According to ωB97X-D3(BJ), gaseous Co(tmeda)Cl2 (tmeda: tetramethylethylenediamine) has a dipole moment of 8.75 D.

According to scalar-relativistic r2SCAN, an isolated neutral Rh–Hg atom pair (lowest electronic state found, positive if the Hg end is positive) has a dipole moment (0.4 Å apart) of 0.46 D, a dipole moment (0.45 Å apart) of -2.15 D, a dipole moment (0.5 Å apart) of -5.31 D, a dipole moment (0.6 Å apart) of -1.62 D, a dipole moment (0.7 Å apart) of -1.47 D and a dipole moment (0.8 Å apart) of -1.18 D.

At the ωB97M-V without VV10//ωB97X-D3(BJ) level, gaseous TiCl3(NH2) (name: amidotrichlorotitanium) shows a dipole moment of 2.96 D.

According to PBE0-D3(BJ), gaseous Cu(acac)(PH3) (acac: acetylacetonato) has a dipole moment of 1.87 D, a HOMO energy of -5.92 eV, a calculated HOMO-LUMO gap of 5.24 eV, a zero-point energy of 366.5 kJ/mol, a standard entropy at 298 K of 476 J/(mol K) and a harmonic wavenumber of the strongest infrared band of 1654 cm-1.

At the scalar-relativistic r2SCAN level, an isolated pair of neutral N and Nb atoms (lowest electronic state found, positive if the Nb end is positive) shows a dipole moment (1 Å apart) of 1.52 D, a dipole moment (1.1 Å apart) of -1.39 D, a dipole moment (1.2 Å apart) of -0.34 D, a dipole moment (1.3 Å apart) of 0.71 D, a dipole moment (1.4 Å apart) of 1.68 D and a dipole moment (1.5 Å apart) of 2.53 D.

According to PBE0-D3(BJ), gaseous SnCl4(NH3) has a dipole moment of 5.85 D, a HOMO energy of -8.77 eV, a calculated HOMO-LUMO gap of 6.13 eV, a zero-point energy of 115.1 kJ/mol, a standard entropy at 298 K of 423 J/(mol K) and a harmonic wavenumber of the strongest infrared band of 1210 cm-1.

According to ωB97M-V without VV10//ωB97X-D3(BJ), gaseous VO(NH2) (name: amidooxovanadium) has a dipole moment of 3.83 D.

At the ωB97M-V without VV10//ωB97X-D3(BJ) level, gaseous InBr3 (name: indium tribromide) shows a dipole moment of 0.01 D.